Simulation summary

Calculations on a (112̄0) thin film of Au2 In1 Y1 (ca. 9 Å thick, in the ordered crystal's own setting, outermost Au sites occupied by Cu) with DFT (PBEsol) yield an E_vac − EF of 3.86 eV.

Calculations on Cs2Cd2OSe2 (space group C2/m) with SevenNet-0+D3(BJ) (machine-learned potential) yield a ΔHf of -1.02 eV/atom.

Calculations on a (001)-oriented surface of As1 Ba1 F1 (space group #63) (6.5 Å slab) with DFT-LDA (remark: doubtful: it includes the strain energy of another functional's geometry) yield a surface formation energy of 0.65 J m-2.

Calculations on a (001)-oriented surface of Ag2 Au8 Cr1 (space group #2) (7.6 Å slab) with r2SCAN meta-GGA (remark: not the ground state) yield a surface formation energy of 1.12 J m-2.

Measurements on bulk CaHg (B2 (CsCl type), Pm-3m) find a band gap of 0 eV (a metal, no gap). Calculations on a (110)-oriented surface of CsCl-type CaHg (space group #221) (10.5 Å slab) with DFT (PBEsol) yield a computed band gap of 0.00 eV.

Calculations on a W dopant on a Nb site (site 1 of 2) in N4 Nb2 V1 Zr1 (space group #25) (1 in every 8 substituted) with AM05 (remark: doubtful: it includes the strain energy of another functional's geometry) yield a substitution energy of 1.74 eV.

Calculations on a sheet of YFBr2 (space group P63/mmc) (2 layers) with HSE12s yield an electron affinity χ of 3.20 eV.

With optPBE-vdW, we obtain for a neutral Pd-on-Sc antisite defect in La1 Pd2 Sc1 (space group #123) (32-atom supercell, referenced to the pure elements) (remark: doubtful: it includes the strain energy of another functional's geometry) an E_form of 0.80 eV.